{"compound": "ZnAu2GeS4", "space_group": "I-42m", "method": "LDA", "volume [Å³ per atom]": 20}
{"compound": "CrWNb4", "space_group": "P4/mmm", "method": "r²SCAN", "volume [Å³ per atom]": 17}
{"compound": "PtCaH2", "space_group": "R-3m", "method": "SCAN+rVV10", "volume [Å³ per atom]": 14}
{"compound": "GePb9", "space_group": "R3m", "method": "r²SCAN", "volume [Å³ per atom]": 40}
{"compound": "KCdP", "space_group": "P63/mmc", "method": "HSE06", "volume [Å³ per atom]": 28}
{"compound": "ScZrRuCu", "space_group": "P4mm", "method": "MACE-MPA-0 (machine-learned potential)", "volume [Å³ per atom]": 17}
{"compound": "BeSrSbH", "space_group": "P3m1", "system": "-3% uniaxial strain along [0001]", "method": "r2SCAN+rVV10", "volume [Å³ per atom]": 19}
{"compound": "CsBrF2", "space_group": "R-3m", "system": "+1.5% biaxial strain in the (0001) plane", "method": "MS0", "volume [Å³ per atom]": 25}
{"compound": "ZnCaSrN2", "space_group": "I4mm", "method": "SevenNet-l3i5 (machine-learned potential)", "volume [Å³ per atom]": 18}
{"compound": "Au2InSnSb2", "space_group": "R3m", "method": "HSE06", "volume [Å³ per atom]": 25}
{"compound": "AlAu2In", "space_group": "P4/mmm", "method": "rMS-RPBEl", "volume [Å³ per atom]": 18}
{"compound": "VSi2I6", "space_group": "C2/m", "method": "LDA", "volume [Å³ per atom]": 32}
{"compound": "Mo5Ta3", "space_group": "P4/mmm", "method": "AM05", "volume [Å³ per atom]": 16}
{"compound": "CrMoV2", "space_group": "F-43m", "method": "LDA", "volume [Å³ per atom]": 13}
{"compound": "Al3CuRh2", "space_group": "P4/mmm", "method": "LDA", "volume [Å³ per atom]": 13}
{"compound": "Mg2STe", "space_group": "P3m1", "method": "GGA-PBEsol", "volume [Å³ per atom]": 28}
{"compound": "Zn2STe", "space_group": "R3m", "method": "MACE-MPA-0 (machine-learned potential)", "volume [Å³ per atom]": 25}
{"compound": "Sr2KO6I", "space_group": "R-3", "system": "+0.75% biaxial strain in the (11-20) plane", "method": "LDA", "remark": "doubtful: the cells may differ in a second way, such as a distortion that only some of them made, so their differences needn't come from the stated change", "volume [Å³ per atom]": 15}
{"compound": "Au3Mg3Ge", "space_group": "R-3m", "method": "mBEEF", "volume [Å³ per atom]": 19}
{"compound": "InLiSSe", "space_group": "I212121", "system": "+1.5% uniaxial strain along [100]", "method": "r²SCAN", "volume [Å³ per atom]": 25}
{"compound": "Nb2S", "space_group": "P4/nmm", "method": "GFN1-xTB (tight binding)", "remark": "doubtful: it relaxed to a cell whose proportions differ from the given one's by over 8%", "volume [Å³ per atom]": 17}
{"compound": "PdB3", "space_group": "P-6m2", "method": "r²SCAN", "volume [Å³ per atom]": 9}
{"compound": "InAlZn2", "space_group": "P4/mmm", "method": "GGA-PBEsol", "volume [Å³ per atom]": 17}
{"compound": "RuCo3Al4", "space_group": "P4/mmm", "method": "PET-OMat-S (machine-learned potential)", "volume [Å³ per atom]": 12}